First-principles data

Sn2Hf (Cmcm) was studied in DFT-PBEsol, where its V/N equals 22.1 Å³ per atom. Sc2Hg2Au2TeS5 (P1) was studied in r²SCAN+SOC, where its conduction-band effective mass equals 0.83 m0. Within BEEF-vdW, nitrogen (P63/mmc) ([11-20] axis strained uniaxially by +4.5%) is found to have a V/N of 22.2 Å³ per atom. SnGe5 (Imm2) (+4.5% (010) biaxial strain) was studied in DFT-PBEsol (remark: without LO-TO splitting), where its highest Γ-point phonon frequency equals 254 cm⁻¹. Within DFT-PBEsol, BiAuOS (Cmme) is found to have a formation energy per atom of -0.66 eV atom⁻¹. PtCa2H4 (I4/mmm) was studied in DFT-PBEsol, where its V/N equals 11.7 Å³ per atom. Within DFT-PBEsol, Ru2NiAl3 (P-3m1) (at 7.5 GPa) (remark: without LO-TO splitting) is found to have a highest Γ-point phonon frequency of 385 cm⁻¹. Within DFT (LDA), SnIn (P4/mmm) ([100] axis strained uniaxially by +1%) (remark: doubtful: the k-mesh, or the interpolation on it, may be too coarse; without LO-TO splitting) is found to have a highest Γ-point phonon frequency of 93 cm⁻¹. Within MS1, CuAgSr2As2 (P-6m2) is found to have a formation energy per atom of -0.82 eV atom⁻¹. ZrLaSi3 (P63/mmc) was studied in DFT-PBEsol, where its DOS near EF (about ±0.2 eV) equals 0.249 states/eV per atom, its Hill shear modulus equals 68.96 GPa, its Young's modulus E in the Hill approximation equals 169.8 GPa, its elastic stiffness constant C11 equals 214.6 GPa, its elastic stiffness constant C12 equals 75.54 GPa and its elastic stiffness constant C13 equals 48.62 GPa. Li4KCs3O4 (P1) was studied in evGW@r²SCAN, where its theoretical band gap equals 3.82 eV. Within MACE-MPA-0 (machine-learned potential), germanium ditelluride (Pbcn) is found to have a highest phonon frequency at q = 0 for the cell used in the calculation of 136.8 cm⁻¹. Pb2Sn2SeS2Te (Pmmm) was studied in DFT (LDA), where its formation energy per atom equals -0.42 eV atom⁻¹. SrBa3Na4As4 (P-43m) was studied in hybrid DFT (HSE06), where its theoretical band gap equals 1.52 eV. MoAgPt (I4mm) was studied in PET-OMAD-S (machine-learned potential), where its lowest zone-center optical phonon frequency (negative if imaginary) equals 102.1 cm⁻¹. Within hybrid DFT (HSE06), SnMnBa (P4/nmm) is found to have a formation energy per atom of -0.57 eV atom⁻¹. Within r²SCAN0, Sn7S2Se2Te3 (C2/m) (remark: doubtful: the k-mesh, or the interpolation on it, may be too coarse) is found to have a theoretical Eg (direct) of 0.595 eV. Within DFT (r2SCAN), α-rubidium azide (I4/mcm) is found to have a theoretical band gap of 4.70 eV. Within PET-MAD-S 1.6 (machine-learned potential), Mg2SrAs2 (I4/mmm) is found to have a V/N of 24.4 Å³ per atom. Within DFT-PBEsol, aluminum diboride (P6/mmm) ([0001] axis strained uniaxially by -0.5%) is found to have a V/N of 8.4 Å³ per atom. Within PBEsol+D3(BJ), InAlNa2H8 (Amm2) is found to have a conduction-band effective mass of 0.66 m0. GeSc2Te4 (R3m) was studied in r²SCAN+rVV10, where its V/N equals 29.6 Å³ per atom. GaAlSc4N2 (P-6m2) was studied in DFT (r2SCAN), where its DOS near EF (about ±0.2 eV) equals 0.522 states/eV per atom. Within PBEsol+SOC, Ga2RhRu (P4/mmm) is found to have a theoretical band gap of 0.00 eV.